DFT results

1. As vacancy near the interface of pseudomorphic In0.5Ga0.5As on InP(001), in the In0.5Ga0.5As, 0.8 Å away from interface 1: HISS (remark: one site in one model; shallow levels aren't counted) stable charge state q for E_F anywhere in the In0.5Ga0.5As band gap 1 e
2. V_As–H complex near the Al2O3/cation-terminated In0.5Ga0.5As(001) interface, 7.9 Å deep in In0.5Ga0.5As, from interface 1 at its cation-terminated top (001) face bordering Al2O3: r2SCAN meta-GGA (remark: one site in one model; shallow levels aren't counted) stable charge state q for E_F anywhere in the In0.5Ga0.5As band gap 0.00 e